Simulation summary

Hf₆Mo₃TlIn₂ intermetallic (Cmmm, no. 65) by AM05 (remark: doubtful: it includes the strain energy of another functional's geometry) => energy relative to the composition-weighted average of Hf₂MoIn and Hf₂MoTl in their P4/mmm forms 1.147 meV/atom